DFT results

With r²SCAN+rVV10, we obtain for V_Ni (q = 0) in Ir3 Ni1 Si2 in P4̄m2, no. 115 (24 atoms per supercell) a near-Fermi-level density of states (DOS, window half-width ≈ 0.4 eV) of 0.629 states/eV per atom.
With HSE12s, we obtain for In_Ga in Al1 Ca5 Ga2 in Fmmm, no. 69 (1/8 substitution) a near-Fermi-level density of states (DOS, window half-width ≈ 0.4 eV) of 0.611 states/eV per atom.
Calculations on Zn_Ge in Co1 Ge2 Ni5 in Pbam, no. 55 (1/8 substitution) with MS-PBEl yield a near-Fermi-level density of states (DOS, window half-width ≈ 0.4 eV) of 0.513 states/eV per atom, a spin polarisation of the electronic states near the Fermi level of -27.12 %, a total spin moment m_s of the cell of 7.819 Bohr magnetons and a maximum local spin moment of 1.189 Bohr magnetons.
With r²SCAN+SOC, we obtain for Pt_Rh (q = 0) in Pt1 Rh1 in I4₁/amd, no. 141 (32 atoms per supercell) a near-Fermi-level density of states (DOS, window half-width ≈ 0.4 eV) of 1.477 states/eV per atom.
Calculations on Ga_Rh in F1 P1 Rh1 Sr1 in P4/nmm, no. 129 (1/8 substitution) with LDA yield a near-Fermi-level density of states (DOS, window half-width ≈ 0.4 eV) of 0.361 states/eV per atom.
Calculations on TaRhZn2 in P4mm with HSE06 yield a near-Fermi-level density of states (DOS, window half-width ≈ 0.4 eV) of 0.264 states/eV per atom.
Calculations on Sn_Al in Al1 Ga4 Rh1 in I4/mcm, no. 140 (1/4 substitution) with optB88-vdW yield a near-Fermi-level density of states (DOS, window half-width ≈ 0.4 eV) of 0.352 states/eV per atom.
With rev-vdW-DF2, we obtain for Hf1 Se8 Ta1 Zr2 in P2/m, no. 10 a near-Fermi-level density of states (DOS, window half-width ≈ 0.4 eV) of 0.313 states/eV per atom.